Crystal; Method; Remark; Energy of formation from Ir(s), CH4(g), H2O(g), HF(g) and H2(g) [eV]
Ir(100)-adsorbed Ir(CF3C(O)CC(CF3)O)(CO)2; rev-vdW-DF2; this method missed its lab check; 10.87